Sc2ZrZn [P4/mmm] by r²SCAN => electrons per atom (filled shells, Sc 3d) 1.9, band centre from the Fermi level (filled shells, Sc 3d) -1.21 eV, electrons per atom (filled shells, Zr 4d) 3.3, band centre from the Fermi level (filled shells, Zr 4d) -1.05 eV, electrons per atom (filled shells, Zn 3d) 9.9, band centre from the Fermi level (filled shells, Zn 3d) -7.20 eV
V5RhGe2 [P-4m2] by r²SCAN => electrons per atom (filled shells, Ge 4p) 3.2, band centre from the Fermi level (filled shells, Ge 4p) -4.15 eV
Pb2WO5 [C2/m] by r²SCAN => electrons per atom (filled shells, Pb 6s) 1.8, band centre from the valence band top (filled shells, Pb 6s) -5.34 eV, electrons per atom (filled shells, Pb 6p) 0.9, band centre from the valence band top (filled shells, Pb 6p) -2.76 eV, electrons per atom (filled shells, W 5d) 3.2, band centre from the valence band top (filled shells, W 5d) -4.33 eV
In2Ga2Al [P4/mbm] by r²SCAN => electrons per atom (filled shells, In 5s) 1.2, band centre from the Fermi level (filled shells, In 5s) -4.35 eV, electrons per atom (filled shells, In 5p) 1.6, band centre from the Fermi level (filled shells, In 5p) -4.04 eV, electrons per atom (filled shells, Ga 4s) 1.2, band centre from the Fermi level (filled shells, Ga 4s) -5.87 eV
Ca2Sc2Bi2S [I4/mmm] by r2SCAN+rVV10 => electrons per atom (filled shells, Sc 3d) 2.0, band centre from the Fermi level (filled shells, Sc 3d) -2.64 eV, electrons per atom (filled shells, Bi 6s) 1.8, band centre from the Fermi level (filled shells, Bi 6s) -11.48 eV, electrons per atom (filled shells, Bi 6p) 4.5, band centre from the Fermi level (filled shells, Bi 6p) -2.95 eV
La2Zn4AlSi3 [P-4m2] by r²SCAN => electrons per atom (filled shells, La 5d) 2.5, band centre from the Fermi level (filled shells, La 5d) -3.24 eV, electrons per atom (filled shells, La 4f) 0.2, band centre from the Fermi level (filled shells, La 4f) -1.87 eV, electrons per atom (filled shells, Zn 3d) 9.9, band centre from the Fermi level (filled shells, Zn 3d) -8.27 eV
BaSrAsBr [R3m] by r2SCAN+rVV10 => electrons per atom (filled shells, Ba 5p) 6.0, band centre from the valence band top (filled shells, Ba 5p) -12.88 eV, electrons per atom (filled shells, As 4s) 1.8, band centre from the valence band top (filled shells, As 4s) -8.44 eV, electrons per atom (filled shells, As 4p) 5.0, band centre from the valence band top (filled shells, As 4p) -0.45 eV
Ba4RhIr2O10 [Cmc2_1] by r²SCAN => electrons per atom (filled shells, Ba 5p) 5.9, band centre from the valence band top (filled shells, Ba 5p) -11.94 eV, electrons per atom (filled shells, Rh 4d) 7.1, band centre from the valence band top (filled shells, Rh 4d) -3.21 eV, electrons per atom (filled shells, Ir 5d) 6.6, band centre from the valence band top (filled shells, Ir 5d) -4.12 eV